Computed values

Compound  Symmetry  System  Method  Remark  Result
eta2-AlCu  -  gallium atom occupying an aluminum lattice site (Ga_Al) (next to 5 Al and 6 Cu), 1 of 15 replaced  DFT (PBEsol)  doubtful  density of states within about 0.4 eV of the Fermi level 0.196 states/eV per atom
Fe3Co2NiGe3  Amm2  -  mBEEF  -  density of states within about 0.4 eV of the Fermi level 0.593 states/eV per atom; spin polarisation near the Fermi level -48.38 %; largest spin moment on one atom 2.586 μB